Calculated properties

La3Zn2Ga3 (Cmcm, no. 63) by DFT (r2SCAN) -> Fermi-level DOS projected onto La 5d orbitals (per eV per La atom) 0.45, Fermi-level DOS projected onto La 4f orbitals (per eV per La atom) 0.042, Fermi-level DOS projected onto Zn 3d orbitals (per eV per Zn atom) 0.007, Fermi-level DOS projected onto Ga 4s orbitals (per eV per Ga atom) 0.009, Fermi-level DOS projected onto Ga 4p orbitals (per eV per Ga atom) 0.12
ordered Rb1.5Li0.5NpSe3 (C2/m, no. 12) by r²SCAN+rVV10 -> d_NN(Np–Se) 2.84 Å, d_NN(Li–Se) 2.93 Å, d_NN(Rb–Se) 3.37 Å